Formula; Symmetry; Functional; Remark; Result
Zr3Fe2Ge4; C2/m; DFT-r2SCAN; -; "11 component of the elastic stiffness tensor in Voigt notation 176 GPa; 12 component of the elastic stiffness tensor in Voigt notation 125 GPa; 13 component of the elastic stiffness tensor in Voigt notation 60.9 GPa; 22 component of the elastic stiffness tensor in Voigt notation 223 GPa; 23 component of the elastic stiffness tensor in Voigt notation 75.4 GPa; 33 component of the elastic stiffness tensor in Voigt notation 267 GPa"
Ba3MnTi2O9; P63mc; r²SCAN+U; -; "11 component of the elastic stiffness tensor in Voigt notation 260 GPa; 12 component of the elastic stiffness tensor in Voigt notation 84.0 GPa; 13 component of the elastic stiffness tensor in Voigt notation 58.9 GPa; 33 component of the elastic stiffness tensor in Voigt notation 269 GPa; 44 component of the elastic stiffness tensor in Voigt notation 68.2 GPa"
BaAsF5; P-1; DFT-r2SCAN; -; "11 component of the elastic stiffness tensor in Voigt notation 70.0 GPa; 12 component of the elastic stiffness tensor in Voigt notation 26.7 GPa; 13 component of the elastic stiffness tensor in Voigt notation 24.8 GPa; 22 component of the elastic stiffness tensor in Voigt notation 44.9 GPa; 23 component of the elastic stiffness tensor in Voigt notation 18.7 GPa; 33 component of the elastic stiffness tensor in Voigt notation 57.5 GPa"
Y2NiCoO6; R-3; r²SCAN+U; -; "11 component of the elastic stiffness tensor in Voigt notation 307 GPa; 12 component of the elastic stiffness tensor in Voigt notation 168 GPa; 13 component of the elastic stiffness tensor in Voigt notation 109 GPa; 33 component of the elastic stiffness tensor in Voigt notation 265 GPa; 44 component of the elastic stiffness tensor in Voigt notation 48.2 GPa; 14 component of the elastic stiffness tensor in Voigt notation -16.0 GPa"
ZrZnInGa; Pmmm; DFT-r2SCAN; -; "44 component of the elastic stiffness tensor in Voigt notation 64.3 GPa; 55 component of the elastic stiffness tensor in Voigt notation 61.9 GPa; 66 component of the elastic stiffness tensor in Voigt notation 57.4 GPa"
Tm2(C2O4)3·6H2O; P-1, no. 2; r²SCAN+rVV10; -; "44 component of the elastic stiffness tensor in Voigt notation 14.0 GPa; 55 component of the elastic stiffness tensor in Voigt notation 25.8 GPa; 66 component of the elastic stiffness tensor in Voigt notation 27.9 GPa; 14 component of the elastic stiffness tensor in Voigt notation -4.3 GPa; 15 component of the elastic stiffness tensor in Voigt notation -2.1 GPa; 16 component of the elastic stiffness tensor in Voigt notation 15.1 GPa"
Pd4Sn3; I4/mmm, no. 139; DFT-r2SCAN; elastically unstable; "11 component of the elastic stiffness tensor in Voigt notation 118 GPa; 12 component of the elastic stiffness tensor in Voigt notation 107 GPa; 13 component of the elastic stiffness tensor in Voigt notation 109 GPa; 33 component of the elastic stiffness tensor in Voigt notation 195 GPa; 44 component of the elastic stiffness tensor in Voigt notation -3.0 GPa; 66 component of the elastic stiffness tensor in Voigt notation 15.3 GPa"
NiAl2GeO6; R3, no. 146; r²SCAN+U; -; "11 component of the elastic stiffness tensor in Voigt notation 441 GPa; 12 component of the elastic stiffness tensor in Voigt notation 164 GPa; 13 component of the elastic stiffness tensor in Voigt notation 127 GPa; 33 component of the elastic stiffness tensor in Voigt notation 422 GPa; 44 component of the elastic stiffness tensor in Voigt notation 123 GPa; 14 component of the elastic stiffness tensor in Voigt notation 11.8 GPa"